Computed values

With revPBE, we obtain for Ga2Al3P4As [Cm] a calculated smallest direct gap of 2.027 eV.

With rev-vdW-DF2, we obtain for a freestanding sheet of iron(III) chloride [P312, no. 149] (2-layer) an electron affinity of 6.99 eV.

Calculations on a neutral Te-on-Sn antisite defect (Te_{Sn}) (6-fold site) in Ge3Se3Sn2Te2 [Cm, no. 8] (30-site supercell, all Δμ = 0 relative to the elemental phases) with MACE-MPA-0 (machine-learned potential) yield a formation energy of 1.21 eV.

Calculations on the TaW6(010) surface [Fmmm, no. 69] (thickness t = 4.5 Å) with GGA-PBEsol yield a surface energy of 3.35 J/m2.

With r2SCAN meta-GGA, we obtain for the FeNi2(001) surface [P2/m, no. 10] (thickness t = 6.0 Å) a net magnetic moment of 1.48 μB/atom.

With GGA-PBE, we obtain for AlBaNbO6Sr [I4/mmm, no. 139] (remark: doubtful: it includes the strain energy of another functional's geometry) an energy of mixing from Sr2AlNbO6 and Ba2AlNbO6 in the P4/mmm structure of 5.931 meV/atom.

Calculations on magnesium metasilicate [C2/m, no. 12] with GGA-PBEsol yield a lowest optical phonon at the zone centre (negative if imaginary) of 150.6 cm⁻¹.

With GGA-PBE, we obtain for LiSrCa3GaAs4 [Cm] a mean distance from Ca to its nearest neighbour of 2.889 Å and a mean distance from Sr to its nearest neighbour of 3.055 Å.

With GGA-PBEsol, we obtain for the (10-10) surface of niccolite (nickel arsenide) (thickness t = 12.5 Å) a work function of 4.92 eV.

With DFT-LDA, we obtain for the (001) surface of galena (lead(II) sulfide) (thickness t = 11.8 Å) an electron affinity of 3.54 eV. In experiments on PbS (Fm-3m), the electron affinity is 4.6 eV (300 K).

Calculations on a neutral vacancy on the Bi sublattice (V_{Bi}) in C15 Au2Bi (Bi-rich case, periodic cell with 24 atoms) with GGA-PBE (remark: doubtful) yield a formation energy of 0.89 eV.

With DFT-LDA, we obtain for a freestanding sheet of tetradymite-type Bi2Se2Te (2-layer) an ionization energy of 5.72 eV.

Calculations on B6CoMo6Ni [C2/m, no. 12] with PW91 (remark: doubtful: it includes the strain energy of another functional's geometry) yield a formation energy of -0.51 eV/atom.

With revPBE, we obtain for AlAsGa2Sb2 [Imm2, no. 44] a formation energy of -0.25 eV/atom.

Calculations on Bi2In2Ni3 [C2/m, no. 12] with GGA-PBE yield a lattice constant a of 12.90 Å, a lattice constant b of 4.179 Å, a lattice constant c of 5.526 Å, a density of 9.693 g/cm³, a mean distance to the nearest neighbour of 2.649 Å and a β of the conventional cell of 108.6 °.

With GLLB-SC, we obtain for Ge4S2SeTe [Pm, no. 6] a calculated smallest direct gap of 1.177 eV.